Au2Ag12In5 in C2/m
functional: PET-OMat-S (machine-learned potential)
lowest optical phonon frequency at Γ (imaginary shown as negative): 23.74 cm-1